{"compound": "Ba2H3LaO6Ti3", "space_group": "P-3m1", "method": "r²SCAN", "volume per atom [Å^3/atom]": 12.7}
{"compound": "Ba2Sc2Se5", "space_group": "Pnna", "method": "r²SCAN", "density ρ [g/cc]": 4.86, "signed distance to the hull of all other phases (positive above) [meV per atom]": 102, "cohesive energy Ec [eV atom⁻¹]": 4.83}
{"compound": "BBeO4Y", "space_group": "I-4", "method": "r²SCAN", "computed band gap Eg [eV]": 6.37}
{"compound": "Ga2S5V2", "space_group": "R-3m", "method": "HSE06", "computed band gap Eg [eV]": 1.30}
{"compound": "K3Ni2SbO6", "space_group": "C2/m", "method": "r2SCAN+rVV10", "elastic shear modulus [GPa]": 65, "tensile modulus [GPa]": 165}
{"compound": "AuHfNaO3", "space_group": "P2_1/c", "method": "r²SCAN", "density ρ [g/cc]": 8.82, "signed distance to the hull of all other phases (positive above) [meV per atom]": 98, "cohesive energy Ec [eV atom⁻¹]": 5.55}
{"compound": "CMnNb3", "space_group": "Cmcm", "method": "r²SCAN", "heat of formation [eV atom⁻¹]": -0.29}
{"compound": "Ga2Sn2O5", "space_group": "Ccc2", "method": "r2SCAN+rVV10", "magnetic moment [μ_B/atom]": 0.00}
{"compound": "MgNaPS4", "space_group": "I-4", "method": "AFQMC on cohesion (against r2SCAN+rVV10)", "auxiliary-field quantum Monte Carlo correction to the cohesive energy [eV atom⁻¹]": -0.05}
{"compound": "CrCuMgSnVZn", "space_group": "C2/m", "method": "r²SCAN", "density ρ [g/cc]": 6.48, "signed distance to the hull of all other phases (positive above) [meV per atom]": 94, "cohesive energy Ec [eV atom⁻¹]": 3.14, "electronic DOS g(EF) [per eV per atom]": 0.34}
{"compound": "CoCr2Sc", "space_group": "R3m", "method": "r²SCAN", "volume per atom [Å^3/atom]": 14.5}
{"compound": "Mn2Pt", "space_group": "P4/mmm", "method": "r²SCAN", "B0 [GPa]": 138}